According to AM05, cubic Cu1 Mg1 Ti1 Zn1 [F-43m] (+2% biaxial strain in the (110) plane) has a DOS within ~0.2 eV of E_F of 0.548 states/eV per atom, a ⟨v_F⟩ of 4.040 10⁵ m/s, a strain-induced change in total energy of 7.628 meV atom⁻¹ and a mean biaxial stress (tension positive) of 4.024 GPa. At the HISS level, cubic Cu1 Ni1 Zn1 Zr1 [F-43m] shows a DOS within ~0.2 eV of E_F of 0.618 states/eV per atom and a ⟨v_F⟩ of 4.415 10⁵ m/s. According to HSE06 hybrid DFT, hexagonal Re1 Si1 Ta1 [P-62m] has a DOS within ~0.2 eV of E_F of 0.526 states/eV per atom. According to DFT-LDA, orthorhombic Au1 Cu1 La1 Pd1 [Pmmm] has a DOS within ~0.2 eV of E_F of 0.624 states/eV per atom and a ⟨v_F⟩ of 4.027 10⁵ m/s. At the TASK level, HfAl2Mn3 [P4/mmm] (+1.8% shear strain between [100] and [001]) shows a DOS within ~0.2 eV of E_F of 0.553 states/eV per atom, a spin polarisation near the Fermi level of -40.05 % and a largest local spin magnetic moment μ_spin of 3.708 μ_B. According to BEEF-vdW, cubic Al1 Cu1 Rh1 Ti1 [F-43m] has a DOS within ~0.2 eV of E_F of 0.857 states/eV per atom, a ⟨v_F⟩ of 2.673 10⁵ m/s, a VRH shear modulus G of 50.83 GPa, a Hill Young's modulus E_H of 137.5 GPa, a second-order elastic constant C11 of 187.1 GPa and a second-order elastic constant C12 of 140.1 GPa. At the HSE06 hybrid DFT level, tetragonal Cu2 Nb1 Pt1 [P4/mmm] shows a DOS within ~0.2 eV of E_F of 0.728 states/eV per atom and a ⟨v_F⟩ of 4.417 10⁵ m/s. According to DFT (PBEsol), tetragonal Fe2 Pt3 [I4/mmm] has a DOS within ~0.2 eV of E_F of 0.711 states/eV per atom, a spin polarisation near the Fermi level of -24.99 % and a largest local spin magnetic moment μ_spin of 2.952 μ_B. At the DFT-LDA level, tetragonal Ta1 Zr2 [I4/mmm] shows a DOS within ~0.2 eV of E_F of 1.588 states/eV per atom. At the HSE06 hybrid DFT level, monoclinic Al1 As1 In3 N3 [Cm] shows a DOS within ~0.2 eV of E_F of 0.068 states/eV per atom. At the mBEEF level, tetragonal Sc1 Te1 Zr1 [P4/nmm] shows a DOS within ~0.2 eV of E_F of 0.616 states/eV per atom. According to r2SCAN meta-GGA, orthorhombic B4 V3 [Immm] (on the lattice of Mo3B4) has a DOS within ~0.2 eV of E_F of 0.467 states/eV per atom.